Task: estimate the optB88-vdW result for CdI2-type silicon(IV) sulfide.
Answer: energy relative to the Ibam structure 99.92 meV/atom

Task: estimate the LDA result for silicon(IV) selenide (SiSe$_{2}$) (space group P6$_{3}$/mmc).
Answer: energy relative to the Ibam structure 356.2 meV/atom